Calculated properties

When Sr₂MoW₃S₁₂ (C2) is calculated with HSE06 (remark: doubtful: it includes the strain energy of another functional's geometry), the energy of mixing from SrW2S6 and SrMo2S6 in the C2/m structure is -1.216 meV/atom.